{"formula": "Ru(Me-amd)2(CO)2 adsorbed on Ru(10-15) precovered with 5.9 CO per nm²", "case": "1.69 nm² cell, Me-amd: N,N'-dimethylacetamidinate", "xc": "rev-vdW-DF2", "shortest bond from adsorbate Ru to surface Ru [Å]": 3.04, "shortest bond from adsorbate N to surface Ru [Å]": 2.00, "shortest bond from adsorbate C to surface Ru [Å]": 2.04, "shortest bond from adsorbate O to surface Ru [Å]": 2.33, "longest Ru-N bond length within the adsorbate [Å]": 2.41, "longest C-N bond length within the adsorbate [Å]": 1.48}